Computed values

Calculations on Ta2W3Co4 (P-3m1, no. 164) with EAM (force field) yield a volume of 14.4 Å³ per atom.

With PET-OMAD-S+D3(BJ) (machine-learned potential), we obtain for AsOF (P21, no. 4) ((010) in-plane biaxial strain of -1%) a volume of 15.2 Å³ per atom.

Calculations on Ti2CN (C2/m, no. 12) (+3% uniaxial deformation along [100]) with CHGNet 0.3.0 (machine-learned potential) yield a volume of 10.0 Å³ per atom.

With MACE-MPA-0 (machine-learned potential), we obtain for KNp2Te6 (Immm) (+1% biaxial strain in the (001) plane) a volume of 34.9 Å³ per atom.